amorphous In-Ga-Zn oxide (In:Ga:Zn = 5:1:3), O atom (bonded to 2 Ga and 1 Zn; 3.30 Å from the defect) at an O vacancy (charge +2; the missing O was bonded to 1 Ga and 2 Zn; nearest metals Zn at 2.4 Å, Zn at 2.5 Å, Ga at 2.7 Å, In at 2.9 Å and Ga at 3.4 Å) / LAK on r2SCAN geometries (remark: such values missed their lab check; a learned potential made the glass) / quadrupole coupling C_Q of ¹⁷O: 5.03 MHz
amorphous InGaZnO4, O atom (bonded to 2 In, 1 Ga and 1 Zn; 3.27 Å from the defect) at an O vacancy (charge +2; the missing O was bonded to 3 In and 1 Ga; nearest metals In at 2.1 Å, Ga at 2.3 Å, In at 2.5 Å, In at 3.0 Å and Ga at 3.3 Å) / LAK on r2SCAN geometries (remark: such values missed their lab check; a learned potential made the glass; includes a lasting rearrangement of the glass) / quadrupole coupling C_Q of ¹⁷O: 1.29 MHz
amorphous indium-zinc oxide (1:1 In:Zn), O atom (bonded to 4 Zn; 2.62 Å from the defect) at interstitial H (charge -1; as H on metal; nearest metals Zn at 1.7 Å, In at 1.9 Å, Zn at 2.5 Å, Zn at 3.2 Å and In at 3.3 Å) / DFT-r2SCAN (remark: such values missed their lab check; a learned potential made the glass; usually not the lowest form at this charge) / quadrupole coupling C_Q of ¹⁷O: 1.90 MHz / field-gradient asymmetry η: 0.27
amorphous oxide with a metal composition of In:Ga:Zn = 4:2:3, O atom (bonded to 1 In, 1 Ga and 1 Zn at 1.81 to 2.18 Å), defect-free, quenched sample 2 / HSE06 on r2SCAN geometries (remark: such values missed their lab check; a learned potential made the glass) / quadrupole coupling C_Q of ¹⁷O: 4.19 MHz
amorphous oxide with a metal composition of In:Ga:Zn = 2:1:1, O atom (bonded to 3 In; 3.58 Å from the defect) at an O vacancy holding one H (charge +1; as H on metal; the missing O was bonded to 3 In and 1 Zn; nearest metals In at 1.9 Å, In at 2.2 Å, In at 2.3 Å, Ga at 3.5 Å and Zn at 3.5 Å) / HSE06 on r2SCAN geometries (remark: such values missed their lab check; a learned potential made the glass; includes a lasting rearrangement of the glass) / quadrupole coupling C_Q of ¹⁷O: 3.72 MHz
amorphous oxide with a metal composition of In:Ga:Zn = 1:1:2, O atom (of a hydroxyl; neighbours Zn at 2.03 Å (which has 4 O), Zn at 2.11 Å (5 O), In at 2.18 Å (6 O); H at 0.983 Å; 0.98 Å from the defect) at interstitial H (charge +1; as a hydroxyl; nearest metals In at 2.5 Å, Zn at 2.5 Å, Zn at 2.5 Å, Ga at 2.9 Å and In at 3.2 Å) / HSE06 on r2SCAN geometries (remark: such values missed their lab check; a learned potential made the glass) / quadrupole coupling C_Q of ¹⁷O: -5.41 MHz / field-gradient asymmetry η: 0.38
amorphous indium-zinc oxide (5:1 In:Zn), O atom (bonded to 3 In and 1 Zn at 2.04 to 2.18 Å), defect-free, quenched sample 1 / HSE06 on r2SCAN geometries (remark: such values missed their lab check; a learned potential made the glass; the sign means little, as η is near 1) / quadrupole coupling C_Q of ¹⁷O: 0.91 MHz
a-Ga₂O₃, O atom (bonded to 3 Ga; 3.96 Å from the defect) at interstitial H (charge +1; as a hydroxyl; nearest metals Ga at 2.5 Å, Ga at 2.7 Å, Ga at 2.8 Å, Ga at 2.8 Å and Ga at 2.8 Å) / LAK on r2SCAN geometries (remark: such values missed their lab check; a learned potential made the glass) / quadrupole coupling C_Q of ¹⁷O: 4.90 MHz
amorphous indium-zinc oxide (1:2 In:Zn), O atom (bonded to 4 Zn; 3.53 Å from the defect) at an O vacancy holding two H (charge +2; as one H on metal and a hydroxyl; the missing O was bonded to 2 In and 2 Zn; nearest metals Zn at 1.9 Å, In at 2.0 Å, In at 2.3 Å, Zn at 3.0 Å and Zn at 3.5 Å) / LAK on r2SCAN geometries (remark: such values missed their lab check; a learned potential made the glass) / quadrupole coupling C_Q of ¹⁷O: 0.79 MHz
amorphous In-Ga-Zn oxide (In:Ga:Zn = 2:3:1), O atom (bonded to 1 In and 2 Ga; 2.84 Å from the defect) at interstitial H (charge -1; as H on metal; nearest metals Ga at 1.8 Å, In at 2.0 Å, Ga at 2.8 Å, Ga at 3.0 Å and Ga at 3.2 Å) / LAK on r2SCAN geometries (remark: such values missed their lab check; a learned potential made the glass; usually not the lowest form at this charge) / quadrupole coupling C_Q of ¹⁷O: 4.19 MHz
amorphous indium-gallium oxide (3:1 In:Ga), O atom (bonded to 2 In and 1 Ga; 1.50 Å from the defect) at interstitial H (charge +1; as a hydroxyl; nearest metals Ga at 2.4 Å, In at 2.5 Å, Ga at 2.5 Å, In at 2.5 Å and In at 2.6 Å) / HSE06 on r2SCAN geometries (remark: such values missed their lab check; a learned potential made the glass; the structure isn't a minimum in HSE06) / quadrupole coupling C_Q of ¹⁷O: 3.39 MHz
amorphous oxide with a metal composition of In:Ga:Zn = 3:1:1, O atom (bonded to 4 In at 2.14 to 2.20 Å), defect-free, quenched sample 1 / DFT-r2SCAN (remark: such values missed their lab check; a learned potential made the glass) / quadrupole coupling C_Q of ¹⁷O: -2.41 MHz / field-gradient asymmetry η: 0.32
amorphous oxide with a metal composition of In:Ga:Zn = 3:1:2, O atom (bonded to 1 In, 1 Ga and 1 Zn; 3.56 Å from the defect) at interstitial H (charge +1; as a hydroxyl; nearest metals In at 2.6 Å, In at 2.7 Å, In at 2.7 Å, Zn at 2.9 Å and Ga at 3.0 Å) / HSE06 on r2SCAN geometries (remark: such values missed their lab check; a learned potential made the glass; the structure isn't a minimum in HSE06) / quadrupole coupling C_Q of ¹⁷O: 4.14 MHz
amorphous gallium-zinc oxide (1:5 Ga:Zn), O atom (bonded to 1 Ga and 2 Zn; 3.39 Å from the defect) at interstitial H (charge -1; as H on metal; nearest metals Ga at 1.6 Å, Zn at 2.0 Å, Zn at 2.8 Å, Zn at 2.9 Å and Zn at 3.1 Å) / HSE06 on r2SCAN geometries (remark: such values missed their lab check; a learned potential made the glass; usually not the lowest form at this charge; includes a lasting rearrangement of the glass) / quadrupole coupling C_Q of ¹⁷O: 5.15 MHz
amorphous oxide with a metal composition of In:Ga:Zn = 5:1:6, O atom (bonded to 2 In and 2 Zn; 3.12 Å from the defect) at an O vacancy (charge +2; the missing O was bonded to 1 In and 3 Zn; nearest metals Zn at 1.8 Å, Zn at 2.4 Å, Zn at 2.5 Å, Zn at 2.9 Å and In at 3.2 Å) / HSE06 on r2SCAN geometries (remark: such values missed their lab check; a learned potential made the glass) / quadrupole coupling C_Q of ¹⁷O: -2.16 MHz